DFT results

| Compound | Space group | Theory | Formation energy [eV per atom] |
|---|---|---|---|
| TiNbRu4 | F-43m | PBEsol | -0.08 |